Ru(0001)-(2×2) with 0.25 ML of O in hcp sites, reacted SiH3(NEt2) (split into C4H11NSi (on O and Ru) and 2 × H (on Ru)), coverage 0.99 per nm² by r²SCAN on r²SCAN+rVV10 geometries (remark: other products may be lower) → Φ_(surface+adsorbate) 4.31 eV
rock-salt MgO, Ti-vacancy pair (Ti(Mg)–Va(O)), charge +1, spin 1/2, about C2v symmetry, nucleus: Ti with 5 O at 2.01 to 2.13 Å, part of the defect and with the most spin by r²SCAN on HSE06 geometries (remark: not checked against measurements) → ⁴⁷Ti quadrupolar coupling constant 16.2 MHz
non-crystalline In–Ga–Zn oxide with [In]:[Ga]:[Zn] = 1:1:2, O atom (bonded to 2 In and 1 Zn; 3.69 Å from the defect) at an O vacancy with one H 4.3 Å away (charge -1; as H on metal; the missing O was bonded to 2 In and 2 Zn; the metals nearest to the vacant site are In at 1.7 Å, Zn at 1.9 Å, Zn at 2.0 Å, Zn at 2.6 Å and Zn at 3.3 Å) by r²SCAN (remark: not checked against measurements; a learned potential made the glass; it may ionize in a larger cell; metals trap two of the electrons, and in HSE06 such forms are almost never as stable as charge +1; includes a lasting rearrangement of the glass; without the cell's charged background, about 0.2 eV higher per unit of positive charge; with the core hole its sign may differ) → initial-state ΔBE(O 1s) vs. the O mean in the defect-free film -0.20 eV, initial-state O 1s core-level binding energy shift relative to the same atom in the defect-free structure -0.19 eV
Ta (Im-3m), randomly placed Ru atoms on Ta sites, 3.0 per 100 lattice sites by r²SCAN on PBEsol geometries → Fermi-level DOS per atom 1.1 states/(eV atom)
In3AlAs4 (P-43m), Bi on As's site, an ordered alloy, with the pure elements as reservoirs by HSE (remark: not checked against measurements) → defect formation energy at mid-gap 1.14 eV, q minimizing the formation energy E_f(q) at EF = Eg/2 above the VBM 0.00 e, formation energy at the VBM for charge state 0 1.14 eV
α-cristobalite SiO2(101) with a single-silanol density of 4.9 nm⁻², band of the O-H stretch of weakly hydrogen-bonded OH bonded to Si (the higher in wavenumber of 2 such; 2 modes per cell) at the reacting site before the step O-SiMe3* + MoO2Cl2 → O-MoO2Cl* + SiMe3Cl (earlier: SiMe3(NMe2) binds at O-H and loses NMe2 as HNMe2), 1.6 nm² cell by r²SCAN+rVV10 (remark: not checked against measurements) → per-cell infrared absorption intensity for light polarized normal to the surface 2.1 km/mol
amorphous In-Ga oxide (In:Ga = 3:1), In atom (bonded to 5 O; 3.99 Å from the defect) at interstitial H (charge -1; as H on metal; nearest metals In at 2.0 Å, In at 2.1 Å, In at 2.1 Å, In at 2.4 Å and In at 4.0 Å) by r²SCAN (remark: not checked against measurements; a learned potential made the glass; usually not the lowest form at this charge; without the cell's charged background, about 0.2 eV higher per unit of positive charge; with the core hole its sign may differ) → initial-state ΔBE(In 1s) vs. the In mean in the defect-free film -0.39 eV, initial-state In 1s core-level binding energy shift relative to the same atom in the defect-free structure -0.13 eV
diffusion of the substitutional Cl–V_Ir complex along the [1-10]-axis Σ3 (111) symmetric tilt grain boundary of IrAl (CsCl type) by RPBE (remark: not checked against measurements; a lower path may exist) → diffusion barrier along [1-10] 2.98 eV, diffusion barrier along [11-2] 2.98 eV, lowest activation energy for migration along the boundary minus that in the bulk -1.43 eV, migration barrier in the easiest direction minus the bulk's, plus the segregation energy -4.03 eV
clean (0001) surface of β-Si3N4, C atom (in C11H22HfN3; bonded to 3 H and N; one of 6 alike) of reacted HfCp(NMe2)3 (split into C11H22HfN3 (on N and Si) and H (on N)), coverage 0.67 per nm² by r²SCAN ΔSCF on r²SCAN+rVV10 geometries (remark: not checked against measurements; the surface is metastable, as it has a lower form; other products may be lower) → BE(C 1s) − BE(C 1s of C bound to 3 H and one N in gas-phase HfCp(NMe2)3) 0.21 eV, initial-state contribution to the C 1s core-level shift relative to C bonded to 3 H and N in gas-phase HfCp(NMe2)3 1.31 eV, C 1s XPS shift, final-state part (ref. C bonded to 3 H and 1 N in HfCp(NMe2)3 gas) -1.10 eV
monoclinic HfO2 (P21/c), C on O's site next to Si on Hf's site, on the O site with 4 Hf neighbours at a mean 2.20 Å, net spin 0 μB at charge 0 and 1 μB at charge -1 by DD-r²SCAN (remark: it has rearranged away from the named sites; one charge is never the lowest (negative U); a lower electronic state was found; the host also self-traps holes; such values missed their lab check) → Eem^vert (h⁺ capture, initial q = -1) 1.56 eV, E_opt (vertical), hole photoionization to the valence band from charge 0 6.49 eV
ordered In0.5Ga0.5As, knocked-on gallium atom, CuAu-ordered zinc blende structure, bonded to 4 As, 144-atom cell at 0 K, kicked along [-0.41 -1 -0.02], 41° from pointing at a bonded neighbour, on a line that passes 1.3 Å from the As atom 4.7 Å ahead by r²SCAN molecular dynamics (remark: not checked against measurements; the atoms were still rearranging at a trajectory's end; from the kinematics of one head-on collision with a free atom) → minimum incident H ion energy to transfer the threshold displacement energy (any surviving defect) 422 eV, minimum incident He ion energy to transfer the threshold displacement energy (any surviving defect) 115 eV, minimum incident B ion energy to transfer the threshold displacement energy (any surviving defect) 51.0 eV, minimum incident F ion energy to transfer the threshold displacement energy (any surviving defect) 35.2 eV, minimum incident Ar ion energy to transfer the threshold displacement energy (any surviving defect) 25.6 eV, minimum incident As ion energy to transfer the threshold displacement energy (any surviving defect) 23.7 eV
H2O adsorbed on Mo(110) precovered with 8.9 Cl per nm², 1.12 nm² cell by optB88-vdW//rev-vdW-DF2 (remark: the same calculation in rev-vdW-DF2 missed its lab check on clean surfaces; it binds differently on the clean surface) → adsorption energy difference from the bare surface (positive if weaker) 0.50 eV
interstitial H near the interface of SiO2 on relaxed Si0.25Ge0.75(001), 1.2 Å into the amorphous SiO2 from interface 2, bonded to 1 Ge at charge +1, bonded to 1 Si at charge -1, Fermi level at the VBM of Si0.25Ge0.75, against H2 molecules by HSE (remark: one site in one model; its rebonding leaves an atom further out short of a bond; its depth differs with its charge; not checked against measurements) → ΔEf, charge state -1 1.41 eV
initially bare hexagonal La2O3(0001), after adsorbing 7.5 HF per nm², 1.20 nm² cell by r²SCAN+rVV10 (remark: a rebuilt layer, which a real surface needn't reach) → mean net atomic charge (Bader) of added H with 1 O neighbors 0.53 e, r(H-O), average bond length for added H atoms bonded to 1 O 0.961 angstrom
breakup of surface-bound CH2N into an adsorbed HCN fragment and one hydrogen adatom on the scandium/silicon-terminated (010) face of ScSi (c the shortest axis, b the longest) by RPBE//rev-vdW-DF2 (remark: not checked against measurements) → ΔE_rxn (species adsorbed separately) 0.17 eV
monoclinic ZrO2 (P21/c), C on O's site next to Mg on Zr's site, charge 0, spin 1, on the O site with 3 Zr at a mean 2.09 Å, about C1 symmetry, nucleus: O with 4 Zr at 2.11 to 2.32 Å, 2.61 Å from the atom with the most spin by HSE → integrated p spin density inside the atomic PAW sphere 0.026 electrons
a-In-Ga-O (cation ratio In:Ga = 1:2), O atom (bonded to 1 In and 2 Ga; 3.09 Å from the defect) at an O vacancy (charge +2; the missing O was bonded to 2 In and 1 Ga; nearest metals In at 1.6 Å, Ga at 2.6 Å, In at 2.6 Å, Ga at 3.1 Å and Ga at 3.6 Å) by r²SCAN (remark: not checked against measurements; a learned potential made the glass; includes a lasting rearrangement of the glass; without the cell's charged background, about 0.2 eV higher per unit of positive charge; with the core hole its sign may differ) → initial-state ΔBE(O 1s) vs. the O mean in the defect-free film 0.19 eV, initial-state O 1s core-level binding energy shift relative to the same atom in the defect-free structure 0.49 eV
GaN(0001), with three Cl for every four top Ga atoms, ligand transfer Cl* + Al(CH3)3 → CH3* + AlCl(CH3)2, which hands CH3 to a top Ga atom (originally bonded to 3 N and 2 Cl), 1.05 nm² cell by HSE06-D3(BJ)//r²SCAN+rVV10 (remark: not checked against measurements; other bonds change too; the polar slab has an unscreened field) → energy change of reaction, separated reactants to products after desorption -0.57 eV, ΔE_des of the gaseous product 0.60 eV
non-crystalline In–Ga–Zn oxide with [In]:[Ga]:[Zn] = 3:1:1, O atom (bonded to 3 In and 1 Zn; 3.40 Å from the defect) at an O vacancy (charge +2; the missing O was bonded to 2 In and 1 Ga; nearest metals Ga at 2.1 Å, In at 2.2 Å, In at 2.3 Å, In at 3.2 Å and Zn at 3.3 Å) by r²SCAN (remark: not checked against measurements; a learned potential made the glass; includes a lasting rearrangement of the glass; without the cell's charged background, about 0.2 eV higher per unit of positive charge; with the core hole its sign may differ) → initial-state ΔBE(O 1s) vs. the O mean in the defect-free film 0.16 eV, initial-state O 1s core-level binding energy shift relative to the same atom in the defect-free structure 0.21 eV
an adatom of Sn on free-standing monolayer 1T-HfS2 by rev-vdW-DF2 (remark: depends on the cell's size; a carrier spreads over the cell; not checked against measurements) → binding energy of the free neutral atom to the sheet (positive if bound) 2.35 eV
orthorhombic Hf0.5Zr0.5O2 film between (001)-oriented tungsten electrodes, with 6.0 extra oxygen atoms per square nanometer, O atom (bonded to 2 W at 2.03 to 2.45 Å and 2 Hf at 2.12 to 2.35 Å; 2.4 Å from the defect's centre; 1.7 Å into the orthorhombic Hf0.5Zr0.5O2 from the electrode's outer plane that the polarization points away from) at interstitial H (0.9 Å outside the electrode's outer plane that the polarization points away from) in a stack by LAK ΔSCF on r²SCAN geometries (remark: atoms' shifts narrowly missed their lab check; one small model of the interface; the stack has a lower, rebuilt form) → O 1s binding energy shift with respect to the same atom without the defect -0.11 eV
GaAl3P4 (P-43m), Si on Al's site, an ordered alloy by r²SCAN with HSE06 band edges (remark: this method missed its lab check) → maximum stable charge state, q_max 1 e, lowest stable net charge 0.00 e
diffusion of the pair of substitutional Al and a vacancy on Ti sites along the Σ3 (111)[1-10] symmetric tilt grain boundary in rock-salt TiN by RPBE (remark: not checked against measurements) → diffusion barrier along [1-10] 3.55 eV, diffusion barrier along [11-2] 3.55 eV, lowest activation energy for migration along the boundary minus that in the bulk 0.07 eV, migration barrier in the easiest direction minus the bulk's, plus the segregation energy 0.11 eV
SiH(CH3)3 adsorbed on the Ir(111) surface precovered with 7.8 × 10^14 Cl atoms/cm², 1.03 nm² cell by optB88-vdW//rev-vdW-DF2 (remark: the same calculation in rev-vdW-DF2 missed its lab check on clean surfaces; the search may have missed a lower arrangement of the layer) → chemisorption or physisorption energy (negative if bound) -0.43 eV